r2SCAN+rVV10 gives CsPbBiS3 (P3m1) a lowest optical vibration at Γ of 35 cm⁻¹, a highest vibration at Γ, with the longitudinal shift of 260 cm⁻¹ and a mean frequency of the polar vibrations of 61 cm⁻¹. hybrid DFT (HSE06) gives rhombohedral Bi$_{2}$Tl$_{2}$TeSe$_{3}$ (R3m) a theoretical band gap of 0.6 eV.